| Crystal | Space group | Case | Theory | Average nearest-neighbor distance ⟨dNN⟩ [Å] | Slab thickness d between the centres of the outermost atoms [Å] | Minimum atomic pair distance r_min [Å] |
|---|---|---|---|---|---|---|
| InGaZnO₄ (IGZO) | No. 160 | (112̄0) facet, film 8.3 angstroms in thickness | r²SCAN | 1.946 | 6.828 | 1.849 |
| Au₂MnMg | No. 123 | (110) facet, film 4.5 angstroms in thickness | GGA-PBEsol | 2.689 | 2.619 | 2.656 |
| ordered Mg₀.₂₅Cd₀.₂₅Zn₀.₅Te | No. 160 | (112̄0) facet, film 4.4 angstroms in thickness | HSE06 | 2.625 | 2.916 | 2.578 |
| BiGa₄In | No. 191 | (112̄0) facet, film 9.5 angstroms in thickness | GGA-PBEsol | 2.849 | 7.435 | 2.691 |
| AlCo₂Ti | No. 44 | (100) facet, film 6.2 angstroms in thickness | GGA-PBEsol | 2.376 | 4.898 | 2.344 |
| HgBaAsF | No. 129 | (100) facet, film 4.4 angstroms in thickness | r²SCAN | 2.592 | 2.882 | 2.546 |
| CuSbTe | No. 62 | (100) facet, film 12.8 angstroms in thickness | GGA-PBEsol | 2.507 | 11.01 | 2.478 |
| Ag₂Mg₅Ca | No. 71 | (100) facet, film 5.4 angstroms in thickness | r²SCAN | 2.872 | 4.303 | 2.804 |